Li4Sr4Sb3As (Pmc21) / HSE06 hybrid DFT / calculated least direct gap: 1.35 eV / calculated band gap with spin-orbit coupling: 1.20 eV
AlSbO4 (P-421m) / HSE06 hybrid DFT / calculated least direct gap: 3.72 eV / calculated band gap with spin-orbit coupling: 3.73 eV
Zn4Te3Se (P-43m) / HSE06 hybrid DFT / calculated least direct gap: 2.08 eV / calculated band gap with spin-orbit coupling: 1.81 eV
MgGa2S4 (Pnma, no. 62) / HSE06 hybrid DFT / calculated least direct gap: 2.93 eV